{"compound": "tetragonal Mo2Si", "space_group": "I4/mcm, #140", "method": "DFT (r2SCAN)", "spectral reflectance R(λ) at 450 nm [%]": 50, "spectral reflectance R(λ) at 550 nm [%]": 59, "spectral reflectance R(λ) at 633 nm [%]": 58, "spectral reflectance R(λ) at 650 nm [%]": 57}
{"compound": "trigonal TlCaCeBr6", "space_group": "P-31c, #163", "method": "r²SCAN+U", "average partial charge on thallium by Bader partitioning [e]": 0.75, "average partial charge on calcium by Bader partitioning [e]": 1.57, "average partial charge on cerium by Bader partitioning [e]": 2.00, "average partial charge on bromine by Bader partitioning [e]": -0.72}
{"compound": "triclinic C6H15AgF6N3P", "space_group": "P-1, #2", "method": "r²SCAN+rVV10", "elastic constant C24 [GPa]": -1.9, "elastic constant C25 [GPa]": 1.2, "elastic constant C26 [GPa]": 0.4, "elastic constant C34 [GPa]": -3.0, "elastic constant C35 [GPa]": -0.3, "elastic constant C36 [GPa]": 1.3}
{"compound": "tetragonal NiRu2Ga3", "space_group": "P4/mmm, #123", "method": "DFT (r2SCAN)", "Ru quadrupolar coupling constant CQ (absolute value) [MHz]": 7.49, "highest ν_NQR(Ru) [MHz]": 2.25}
{"compound": "YFe11Si", "space_group": "C2/m", "method": "r²SCAN+SOC", "spin contribution to the magnetization [T]": 1.88}
{"compound": "monoclinic Y2Mg3Ag2", "space_group": "C2/m, #12", "method": "DFT (r2SCAN)", "absorptive part of the interband relative permittivity at 0.5 eV": 101, "absorptive part of the interband relative permittivity at 0.75 eV": 58, "absorptive part of the interband relative permittivity at 1 eV": 31, "absorptive part of the interband relative permittivity at 1.25 eV": 19, "absorptive part of the interband relative permittivity at 1.5 eV": 13, "absorptive part of the interband relative permittivity at 2 eV": 11}
{"compound": "rhombohedral Gd2Co3Zn14", "space_group": "R-3m, #166", "method": "DFT (r2SCAN)", "Co quadrupolar coupling constant CQ (absolute value) [MHz]": 36.0, "highest ν_NQR(Co) [MHz]": 7.54}
{"compound": "tetragonal Mg2Pd5Au", "space_group": "I4/mmm, #139", "method": "DFT (r2SCAN)", "absorptive part of the interband relative permittivity at 0.5 eV": 75, "absorptive part of the interband relative permittivity at 0.75 eV": 36, "absorptive part of the interband relative permittivity at 1 eV": 22, "absorptive part of the interband relative permittivity at 1.25 eV": 16, "absorptive part of the interband relative permittivity at 1.5 eV": 16, "absorptive part of the interband relative permittivity at 2 eV": 17}
{"compound": "ScPd2Si", "space_group": "Cmcm", "method": "DFT (r2SCAN)", "remark": "metallic, and in good metals electrons carry most of the heat", "ratio of bulk to shear moduli (K/G)": 2.47, "longitudinal sound velocity [km/s]": 5.59, "sound velocity vT (shear mode) [km/s]": 2.87, "mean acoustic wave velocity [km/s]": 3.21, "Debye temp. [K]": 380, "κL,min [W m-1 K-1]": 1.0}
{"compound": "tetragonal YPt6Ge", "space_group": "P4/mmm, #123", "method": "DFT (r2SCAN)", "absorptive part of the interband relative permittivity at 3 eV": 19, "absorptive part of the interband relative permittivity at 5 eV": 9.2}
{"compound": "MnNiSb4", "space_group": "P2/m", "method": "DFT (r2SCAN)", "occupation n_5p per Sb atom": 3.4, "occupied Sb 5p band center relative to the Fermi level [eV]": -3.11}
{"compound": "hexagonal ZrRhGa", "space_group": "P-62m, #189", "method": "DFT (r2SCAN)", "volume-normalised absorption cross-section of a small spherical particle in water over 400–700 nm [μm²/μm³]": 9.9, "volume-normalised absorption cross-section of a small spherical particle in water over 700–1350 nm [μm²/μm³]": 5.7}
{"compound": "monoclinic AuSnAsTe3", "space_group": "P21/m, #11", "method": "r²SCAN+rVV10", "effective mass of holes in the b direction [m_e]": 0.14, "hole mass mh at 12 degrees from [101] [m_e]": 0.63, "hole mass mh at 2 degrees from [10−1] [m_e]": 1.1}
{"compound": "tetragonal La2Au4Ga3Bi", "space_group": "P-4m2, #115", "method": "DFT (r2SCAN)", "La-5d N(EF) per eV per La atom": 0.79, "La-4f N(EF) per eV per La atom": 0.11, "Au-5d N(EF) per eV per Au atom": 0.11, "Ga-4s N(EF) per eV per Ga atom": 0.068, "Ga-4p N(EF) per eV per Ga atom": 0.47, "Bi-6s N(EF) per eV per Bi atom": 0.056}
{"compound": "triclinic C8H8Ag2N4O5S", "space_group": "P-1, #2", "method": "r²SCAN+rVV10 shifted to the HSE06 gap", "zero-frequency electronic refractive index": 1.91, "high-frequency relative permittivity": 3.63, "refractive index at a wavelength of 589 nm": 2.02, "Δn (long-wavelength limit)": 0.468, "Δn(589 nm)": 0.640, "threshold energy for direct absorption of 1 per micrometer [eV]": 2.48}
{"compound": "triclinic C17H19IN2O", "space_group": "P-1, #2", "method": "r²SCAN+rVV10", "splitting of the top two valence bands [eV]": 0.01}